Calculated properties

Compound  System  Functional  Remark  Result
H at an O vacancy site in amorphous Ga Sn oxide with Ga and Sn in the atomic ratio 1:1  over 6 sampled electron-trap-capable sites, E<sub>C</sub> − E<sub>F</sub> = 0 eV  HSE  a learned potential made the glass; not checked against measurements  share of sites most stable in charge state +1 100 %
an O vacancy holding one H in amorphous In-Ge oxide (In:Ge = 5:1)  12 sampled sites that can trap electrons, Fermi level at the conduction band minimum  HSE  a learned potential made the glass; not checked against measurements  share of sites most stable in charge state +1 100 %
V_O containing one H in amorphous Al_1Sn_2Zn_4O_x  over 6 sampled electron-trap-capable sites, E<sub>C</sub> − E<sub>F</sub> = 0 eV  HSE  a learned potential made the glass; not checked against measurements  share of sites most stable in charge state +1 83 %; share of sites most stable in charge state -1 17 %